First-principles data

- α-cristobalite SiO2(101) with 2.4 OSiMe3 and 2.4 OH per nm², band of the Si-C stretch of CH3 bonded to Si (one mode per cell) at the reacting site after the step O-H* + HfCl4 → O-HfCl3* + HCl, 1.6 nm² cell: rev-vdW-DF2 (remark: one of several forms of this termination; the product may have lower forms) average length of the stretching bonds 1.875 Å